Crystal & Theory & Shortest Si-O distance to the leaving ligand in the reactant [Å] & Longest Si-O distance to the leaving ligand in the reactant [Å] & Total Wiberg-Mayer bond order to the leaving ligand & Relaxed force constant of the bond that breaks [N/m] & Bader charge on the leaving ligand in the reactant [e] & Electronic dissociation energy to unrelaxed fragments [kJ/mol] \\
\hline
gas-phase reaction SiCl3(O2CH) → SiCl3 + O2CH & PBE0-D3(BJ) & 1.656 & 2.982 & 0.71 & 396 & -0.82 & 487 \\
the gas-phase reaction Si(NMe2)3(O2CH) → Si(NMe2)3 + O2CH & PBE0-D3(BJ) & 1.712 & 3.089 & 0.61 & 295 & -0.86 & 538 \\